Simulation summary

With hybrid DFT (HSE06), we obtain for the polar Pca2₁ phase of Hf$_{0.5}$Zr$_{0.5}$O$_2$ with 12.5 cat.% Sc and compensating vacancies on 3.12% of O sites (stress-free, one quasi-random Hf14Zr14Sc4O62 cell, single domain, axis 1 the long one and 3 along the polarization as counted from fluorite) (remark: not checked against measurements; functionals disagree widely) a piezoelectric strain coefficient d$_{33}$ of -0.1 pm/V and an effective thin-film piezoelectric constant d33,f, clamped in plane, along c of -1.09 pm/V.
With DFT (LDA), we obtain for the polar Pca2₁ phase of HfO$_2$ with 6.25 cat.% Y and compensating vacancies on 1.56% of O sites (stress-free, one quasi-random Hf30Y2O63 cell, single domain, axis 1 the long one and 3 along the polarization as counted from fluorite) (remark: not checked against measurements) a piezoelectric strain coefficient d$_{33}$ of -2.6 pm/V, a piezoelectric strain coefficient d$_{31}$ of -0.8 pm/V, a piezoelectric strain coefficient d$_{32}$ of -2.1 pm/V, a piezoelectric strain coefficient d$_{15}$ of -1.2 pm/V, a piezoelectric strain coefficient d$_{24}$ of 7.6 pm/V and an effective thin-film piezoelectric constant d33,f, clamped in plane, along c of -3.60 pm/V.
With DFT (r2SCAN), we obtain for polar orthorhombic (Pca21) ZrO2 with La on 3.12% of the cation sites, Gd on 3.12% of the cation sites and compensating vacancies on 1.56% of the O sites (stress-free, one quasi-random Zr30LaGdO63 cell, single domain, axis 1 the long one and 3 along the polarization as counted from fluorite) (remark: not checked against measurements) a piezoelectric strain coefficient d$_{33}$ of -2.3 pm/V, a piezoelectric strain coefficient d$_{31}$ of -3.1 pm/V, a piezoelectric strain coefficient d$_{32}$ of -3.8 pm/V, a piezoelectric strain coefficient d$_{15}$ of -3.8 pm/V, a piezoelectric strain coefficient d$_{24}$ of 8.5 pm/V and an effective thin-film piezoelectric constant d33,f, clamped in plane, along c of -4.39 pm/V.
Calculations on wurtzite-type GaN with lithium substituted on 12.5% and tantalum on 12.5% of the cation sites (stress-free, one quasi-random Ga36Li6Ta6N48 cell, single domain) with hybrid DFT (HSE06) (remark: the same calculation in r2SCAN+rVV10 missed its lab check; functionals disagree widely) yield a piezoelectric strain coefficient d$_{33}$ of -0.9 pm/V and an effective thin-film piezoelectric constant d33,f, clamped in plane, along c of -1.75 pm/V.
Calculations on yttrium-doped wurtzite Zn$_{0.67}$Mg$_{0.33}$O (8.33% of the cation sites) with 4.17% compensating cation vacancies (stress-free, one quasi-random Zn26Mg16Y4O48 cell, single domain) with DFT (LDA) (remark: the same calculation in r2SCAN+rVV10 missed its lab check) yield a piezoelectric strain coefficient d$_{33}$ of 23.5 pm/V, a piezoelectric strain coefficient d$_{31}$ of -10.8 pm/V, a piezoelectric strain coefficient d$_{15}$ of -14.1 pm/V and an effective thin-film piezoelectric constant d33,f, clamped in plane, along c of 9.87 pm/V.
Calculations on phosphorus-substituted Al$_{0.67}$Sc$_{0.33}$N in the wurtzite structure at an anion-site concentration of 4.17% (stress-free, one quasi-random Al32Sc16P2N46 cell, single domain) with r2SCAN+rVV10 (remark: this method missed its lab check) yield a piezoelectric strain coefficient d$_{33}$ of 14.8 pm/V, a piezoelectric strain coefficient d$_{31}$ of -5.4 pm/V, a piezoelectric strain coefficient d$_{15}$ of -2.6 pm/V and an effective thin-film piezoelectric constant d33,f, clamped in plane, along c of 9.18 pm/V.
Calculations on Lu-doped wurtzite GaN with Lu on 16.7% of cation sites (stress-free, one quasi-random Ga40Lu8N48 cell, single domain) with hybrid DFT (HSE06) (remark: the same calculation in r2SCAN+rVV10 missed its lab check) yield a piezoelectric strain coefficient d$_{33}$ of 6.4 pm/V, a piezoelectric strain coefficient d$_{31}$ of -2.8 pm/V, a piezoelectric strain coefficient d$_{15}$ of -3.4 pm/V and an effective thin-film piezoelectric constant d33,f, clamped in plane, along c of 4.24 pm/V.
With DFT (LDA), we obtain for germanium-doped wurtzite Al$_{0.67}$Sc$_{0.33}$N (18.8% of the cation sites) with 6.25% compensating cation vacancies (stress-free, one quasi-random Al20Sc16Ge9N48 cell, single domain) (remark: the same calculation in r2SCAN+rVV10 missed its lab check) a piezoelectric strain coefficient d$_{33}$ of 25.3 pm/V, a piezoelectric strain coefficient d$_{31}$ of -8.8 pm/V, a piezoelectric strain coefficient d$_{15}$ of -2.7 pm/V and an effective thin-film piezoelectric constant d33,f, clamped in plane, along c of 14.30 pm/V.
With hybrid DFT (HSE06), we obtain for polar orthorhombic (Pca21) ZrO2 with Be on 9.38% of the cation sites and compensating vacancies on 4.69% of the O sites (stress-free, one quasi-random Zr29Be3O61 cell, single domain, axis 1 the long one and 3 along the polarization as counted from fluorite) (remark: not checked against measurements; a more distorted form of the stress-free polar phase is lower) a piezoelectric strain coefficient d$_{33}$ of 0.8 pm/V, a piezoelectric strain coefficient d$_{31}$ of -1.1 pm/V, a piezoelectric strain coefficient d$_{32}$ of -1.1 pm/V, a piezoelectric strain coefficient d$_{15}$ of 0.3 pm/V, a piezoelectric strain coefficient d$_{24}$ of 8.4 pm/V and an effective thin-film piezoelectric constant d33,f, clamped in plane, along c of 0.01 pm/V.
Calculations on wurtzite AlN with P on 4.17% of the anion sites (stress-free, Al48P2N46 cell, single domain) with hybrid DFT (HSE06) (remark: the same calculation in r2SCAN+rVV10 missed its lab check) yield a piezoelectric strain coefficient d$_{33}$ of 5.3 pm/V, a piezoelectric strain coefficient d$_{31}$ of -2.1 pm/V, a piezoelectric strain coefficient d$_{15}$ of -2.6 pm/V and an effective thin-film piezoelectric constant d33,f, clamped in plane, along c of 4.14 pm/V.
Calculations on wurtzite BeO with Mg on 8.33% of the cation sites (stress-free, one quasi-random Be44Mg4O48 cell, single domain) with DFT (LDA) (remark: not checked against measurements) yield a piezoelectric strain coefficient d$_{33}$ of 2.7 pm/V, a piezoelectric strain coefficient d$_{31}$ of -1.3 pm/V, a piezoelectric strain coefficient d$_{15}$ of -1.2 pm/V and an effective thin-film piezoelectric constant d33,f, clamped in plane, along c of 2.07 pm/V.
Calculations on La-doped wurtzite GaN with La on 33.3% of cation sites (stress-free, one quasi-random Ga32La16N48 cell, single domain) with DFT (r2SCAN) (remark: the same calculation in r2SCAN+rVV10 missed its lab check) yield a piezoelectric strain coefficient d$_{33}$ of 11.8 pm/V, a piezoelectric strain coefficient d$_{31}$ of -7.7 pm/V, a piezoelectric strain coefficient d$_{15}$ of -18.9 pm/V and an effective thin-film piezoelectric constant d33,f, clamped in plane, along c of 4.57 pm/V.
With DFT (LDA), we obtain for Sc,Ta-codoped polar orthorhombic ZrO$_2$ (Pca2₁) with 12.5% Sc and 12.5% Ta on the cation sites (stress-free, one quasi-random Zr24Sc4Ta4O64 cell, single domain, axis 1 the long one and 3 along the polarization as counted from fluorite) (remark: not checked against measurements) a piezoelectric strain coefficient d$_{33}$ of -3.2 pm/V, a piezoelectric strain coefficient d$_{31}$ of -1.7 pm/V, a piezoelectric strain coefficient d$_{32}$ of -2.6 pm/V, a piezoelectric strain coefficient d$_{15}$ of -2.7 pm/V, a piezoelectric strain coefficient d$_{24}$ of 8.8 pm/V and an effective thin-film piezoelectric constant d33,f, clamped in plane, along c of -4.64 pm/V.
With DFT-PBEsol, we obtain for Lu,Nb-codoped polar orthorhombic Hf$_{0.5}$Zr$_{0.5}$O$_2$ (Pca2₁) with 12.5% Lu and 12.5% Nb on the cation sites (stress-free, one quasi-random Hf12Zr12Lu4Nb4O64 cell, single domain, axis 1 the long one and 3 along the polarization as counted from fluorite) (remark: not checked against measurements) a piezoelectric strain coefficient d$_{33}$ of -2.2 pm/V, a piezoelectric strain coefficient d$_{31}$ of -4.0 pm/V, a piezoelectric strain coefficient d$_{32}$ of -2.4 pm/V, a piezoelectric strain coefficient d$_{15}$ of -3.7 pm/V, a piezoelectric strain coefficient d$_{24}$ of 9.7 pm/V and an effective thin-film piezoelectric constant d33,f, clamped in plane, along c of -4.22 pm/V.
With hybrid DFT (HSE06), we obtain for wurtzite Al0.75Sc0.25N with Ca on 8.33% of the cation sites and Zr on 8.33% of the cation sites (stress-free, one quasi-random Al28Sc12Zr4Ca4N48 cell, single domain) (remark: the same calculation in r2SCAN+rVV10 missed its lab check) a piezoelectric strain coefficient d$_{33}$ of 28.5 pm/V, a piezoelectric strain coefficient d$_{31}$ of -10.4 pm/V, a piezoelectric strain coefficient d$_{15}$ of -2.8 pm/V and an effective thin-film piezoelectric constant d33,f, clamped in plane, along c of 14.13 pm/V.
Calculations on wurtzite-type Al$_{0.67}$Sc$_{0.33}$N with magnesium substituted on 4.17% and hafnium on 4.17% of the cation sites (stress-free, one quasi-random Al28Sc16Hf2Mg2N48 cell, single domain) with r2SCAN+rVV10 (remark: this method missed its lab check) yield a piezoelectric strain coefficient d$_{33}$ of 30.3 pm/V, a piezoelectric strain coefficient d$_{31}$ of -10.8 pm/V, a piezoelectric strain coefficient d$_{15}$ of -2.3 pm/V and an effective thin-film piezoelectric constant d33,f, clamped in plane, along c of 14.58 pm/V.
With r2SCAN+rVV10, we obtain for wurtzite-type AlN with zinc substituted on 12.5% and molybdenum on 4.17% of the cation sites (stress-free, one quasi-random Al40Zn6Mo2N48 cell, single domain) (remark: this method missed its lab check; the gap is narrow, which makes responses unsure) a piezoelectric strain coefficient d$_{33}$ of 6.6 pm/V, a piezoelectric strain coefficient d$_{31}$ of -2.6 pm/V, a piezoelectric strain coefficient d$_{15}$ of -2.7 pm/V and an effective thin-film piezoelectric constant d33,f, clamped in plane, along c of 4.88 pm/V.
With hybrid DFT (HSE06), we obtain for wurtzite-type GaN with calcium substituted on 4.17% and titanium on 4.17% of the cation sites (stress-free, one quasi-random Ga44Ca2Ti2N48 cell, single domain) (remark: the same calculation in r2SCAN+rVV10 missed its lab check) a piezoelectric strain coefficient d$_{33}$ of 3.3 pm/V, a piezoelectric strain coefficient d$_{31}$ of -1.6 pm/V, a piezoelectric strain coefficient d$_{15}$ of -3.0 pm/V and an effective thin-film piezoelectric constant d33,f, clamped in plane, along c of 2.39 pm/V.
Calculations on Sr-doped wurtzite ZnO with Sr on 8.33% of cation sites (stress-free, one quasi-random Zn44Sr4O48 cell, single domain) with DFT (LDA) (remark: the same calculation in r2SCAN+rVV10 missed its lab check) yield a piezoelectric strain coefficient d$_{33}$ of 15.0 pm/V, a piezoelectric strain coefficient d$_{31}$ of -7.4 pm/V, a piezoelectric strain coefficient d$_{15}$ of -14.7 pm/V and an effective thin-film piezoelectric constant d33,f, clamped in plane, along c of 6.64 pm/V.
With r2SCAN+rVV10, we obtain for Si,Ce-codoped polar orthorhombic HfO$_2$ (Pca2₁) with 6.25% Si and 6.25% Ce on the cation sites (stress-free, one quasi-random Hf28Si2Ce2O64 cell, single domain, axis 1 the long one and 3 along the polarization as counted from fluorite) (remark: not checked against measurements) a piezoelectric strain coefficient d$_{33}$ of -4.0 pm/V, a piezoelectric strain coefficient d$_{31}$ of -4.1 pm/V, a piezoelectric strain coefficient d$_{32}$ of -3.0 pm/V, a piezoelectric strain coefficient d$_{15}$ of -4.7 pm/V, a piezoelectric strain coefficient d$_{24}$ of 9.1 pm/V and an effective thin-film piezoelectric constant d33,f, clamped in plane, along c of -6.04 pm/V.
Calculations on wurtzite GaN with 4.17% Be on the cation sublattice and 4.17% O on the anion sublattice (stress-free, one quasi-random Ga46Be2N46O2 cell, single domain) with DFT-PBEsol (remark: the same calculation in r2SCAN+rVV10 missed its lab check) yield a piezoelectric strain coefficient d$_{33}$ of 2.7 pm/V, a piezoelectric strain coefficient d$_{31}$ of -1.2 pm/V, a piezoelectric strain coefficient d$_{15}$ of -2.2 pm/V and an effective thin-film piezoelectric constant d33,f, clamped in plane, along c of 2.10 pm/V.
With DFT (LDA), we obtain for silicon-doped wurtzite Al$_{0.67}$Sc$_{0.33}$N (12.5% of the cation sites) with 4.17% compensating cation vacancies (stress-free, one quasi-random Al24Sc16Si6N48 cell, single domain) (remark: the same calculation in r2SCAN+rVV10 missed its lab check) a piezoelectric strain coefficient d$_{33}$ of 20.4 pm/V, a piezoelectric strain coefficient d$_{31}$ of -7.2 pm/V, a piezoelectric strain coefficient d$_{15}$ of -3.3 pm/V and an effective thin-film piezoelectric constant d33,f, clamped in plane, along c of 11.77 pm/V.
With DFT (r2SCAN), we obtain for La,Ta-codoped polar orthorhombic HfO$_2$ (Pca2₁) with 6.25% La and 6.25% Ta on the cation sites (stress-free, one quasi-random Hf28La2Ta2O64 cell, single domain, axis 1 the long one and 3 along the polarization as counted from fluorite) (remark: not checked against measurements) a piezoelectric strain coefficient d$_{33}$ of -2.0 pm/V, a piezoelectric strain coefficient d$_{31}$ of -5.2 pm/V, a piezoelectric strain coefficient d$_{32}$ of -1.3 pm/V, a piezoelectric strain coefficient d$_{15}$ of -3.9 pm/V, a piezoelectric strain coefficient d$_{24}$ of 7.2 pm/V and an effective thin-film piezoelectric constant d33,f, clamped in plane, along c of -3.88 pm/V.
Calculations on wurtzite AlN:Mg (12.5% of cation sites) with compensating N vacancies (4.17% of N sites) (stress-free, one quasi-random Al42Mg6N46 cell, single domain) with DFT-PBEsol (remark: the same calculation in r2SCAN+rVV10 missed its lab check) yield a piezoelectric strain coefficient d$_{33}$ of 9.1 pm/V, a piezoelectric strain coefficient d$_{31}$ of -3.6 pm/V, a piezoelectric strain coefficient d$_{15}$ of -4.1 pm/V and an effective thin-film piezoelectric constant d33,f, clamped in plane, along c of 6.50 pm/V.
With DFT-PBEsol, we obtain for polar orthorhombic (Pca21) HfO2 with La on 3.12% of the cation sites, Gd on 3.12% of the cation sites and compensating vacancies on 1.56% of the O sites (stress-free, one quasi-random Hf30LaGdO63 cell, single domain, axis 1 the long one and 3 along the polarization as counted from fluorite) (remark: not checked against measurements) a piezoelectric strain coefficient d$_{33}$ of -2.5 pm/V, a piezoelectric strain coefficient d$_{31}$ of -2.1 pm/V, a piezoelectric strain coefficient d$_{32}$ of -2.5 pm/V, a piezoelectric strain coefficient d$_{15}$ of -2.5 pm/V, a piezoelectric strain coefficient d$_{24}$ of 7.3 pm/V and an effective thin-film piezoelectric constant d33,f, clamped in plane, along c of -3.98 pm/V.
Calculations on wurtzite-type AlN with lithium substituted on 16.7% and phosphorus on 16.7% of the cation sites (stress-free, one quasi-random Al32Li8P8N48 cell, single domain) with DFT (r2SCAN) (remark: the same calculation in r2SCAN+rVV10 missed its lab check) yield a piezoelectric strain coefficient d$_{33}$ of 7.2 pm/V, a piezoelectric strain coefficient d$_{31}$ of -2.2 pm/V, a piezoelectric strain coefficient d$_{15}$ of -1.7 pm/V and an effective thin-film piezoelectric constant d33,f, clamped in plane, along c of 5.79 pm/V.
With DFT (r2SCAN), we obtain for wurtzite-type GaN with strontium substituted on 8.33% and germanium on 8.33% of the cation sites (stress-free, one quasi-random Ga40Sr4Ge4N48 cell, single domain) (remark: the same calculation in r2SCAN+rVV10 missed its lab check) a piezoelectric strain coefficient d$_{33}$ of 3.1 pm/V, a piezoelectric strain coefficient d$_{31}$ of -1.4 pm/V, a piezoelectric strain coefficient d$_{15}$ of -4.0 pm/V and an effective thin-film piezoelectric constant d33,f, clamped in plane, along c of 2.21 pm/V.
With DFT (r2SCAN), we obtain for wurtzite-type AlN with zinc substituted on 12.5% and zirconium on 12.5% of the cation sites (stress-free, one quasi-random Al36Zn6Zr6N48 cell, single domain) (remark: the same calculation in r2SCAN+rVV10 missed its lab check) a piezoelectric strain coefficient d$_{33}$ of 11.2 pm/V, a piezoelectric strain coefficient d$_{31}$ of -4.3 pm/V, a piezoelectric strain coefficient d$_{15}$ of -2.8 pm/V and an effective thin-film piezoelectric constant d33,f, clamped in plane, along c of 7.56 pm/V.
Calculations on polar orthorhombic (Pca21) ZrO2 with Ge on 12.5% of the cation sites, with the dopants clustered on neighbouring sites (stress-free, Zr28Ge4O64 cell, single domain, axis 1 the long one and 3 along the polarization as counted from fluorite) with DFT (LDA) (remark: not checked against measurements; uncertain, as one strain is very soft) yield a piezoelectric strain coefficient d$_{33}$ of -4.2 pm/V, a piezoelectric strain coefficient d$_{31}$ of -1.0 pm/V, a piezoelectric strain coefficient d$_{32}$ of -3.0 pm/V, a piezoelectric strain coefficient d$_{15}$ of -4.8 pm/V and a piezoelectric strain coefficient d$_{24}$ of 9.6 pm/V.
Calculations on polar orthorhombic (Pca2_1) ZrO$_2$, Sn on 6.25% of cation sites, uncompensated O vacancies on 1.56% of O sites (stress-free, one quasi-random Zr30Sn2O63 cell, single domain, axis 1 the long one and 3 along the polarization as counted from fluorite) with DFT (r2SCAN) (remark: not checked against measurements) yield a piezoelectric strain coefficient d$_{33}$ of -1.7 pm/V, a piezoelectric strain coefficient d$_{31}$ of -6.0 pm/V, a piezoelectric strain coefficient d$_{32}$ of -3.5 pm/V, a piezoelectric strain coefficient d$_{15}$ of -5.7 pm/V, a piezoelectric strain coefficient d$_{24}$ of 8.3 pm/V and an effective thin-film piezoelectric constant d33,f, clamped in plane, along c of -4.19 pm/V.
Calculations on the polar Pca2₁ phase of ZrO$_2$ with 12.5 cat.% Sm and compensating vacancies on 3.12% of O sites (stress-free, one quasi-random Zr28Sm4O62 cell, single domain, axis 1 the long one and 3 along the polarization as counted from fluorite) with DFT (r2SCAN) (remark: not checked against measurements; a more distorted form of the stress-free polar phase is lower) yield a piezoelectric strain coefficient d$_{33}$ of -1.4 pm/V, a piezoelectric strain coefficient d$_{31}$ of 0.0 pm/V, a piezoelectric strain coefficient d$_{32}$ of -2.4 pm/V, a piezoelectric strain coefficient d$_{15}$ of -0.4 pm/V, a piezoelectric strain coefficient d$_{24}$ of 12.4 pm/V and an effective thin-film piezoelectric constant d33,f, clamped in plane, along c of -2.29 pm/V.
With hybrid DFT (HSE06), we obtain for the polar Pca2₁ phase of Hf$_{0.5}$Zr$_{0.5}$O$_2$ with 18.8 cat.% Tm and compensating vacancies on 4.69% of O sites (stress-free, one quasi-random Hf13Zr13Tm6O61 cell, single domain, axis 1 the long one and 3 along the polarization as counted from fluorite) (remark: not checked against measurements; the polar phase is strongly distorted) a piezoelectric strain coefficient d$_{33}$ of -0.4 pm/V, a piezoelectric strain coefficient d$_{31}$ of 0.6 pm/V, a piezoelectric strain coefficient d$_{32}$ of -1.6 pm/V, a piezoelectric strain coefficient d$_{15}$ of 3.0 pm/V, a piezoelectric strain coefficient d$_{24}$ of 9.6 pm/V and an effective thin-film piezoelectric constant d33,f, clamped in plane, along c of -0.78 pm/V.